LDA run on wurtzite GaN alloyed with Lu at 33.3% of the cation sites, cell and ions relaxed to zero stress, one Ga32Lu16N48 SQS cell, single ferroelectric domain (remark: not checked against measurements) finished: piezoelectric constant e33 = 1.79 C/m², piezoelectric constant e31 = -0.59 C/m², piezoelectric constant e15 = -0.30 C/m², piezoelectric constant e31,f of a clamped film = -1.58 C/m²
r2SCAN on r2SCAN+rVV10 geometries run on substrate-free HfO2 film with a thickness of 3 cation layers, cut parallel to the (101) plane of the polar Pca21 crystal, polar axis ∥ c, adsorbate-free, P+ and P− faces refer to the as-cut slab (remark: not checked against measurements) finished: energy of the crystal that it was cut from relative to the bulk monoclinic (P21/c) phase = 61.7 meV per cation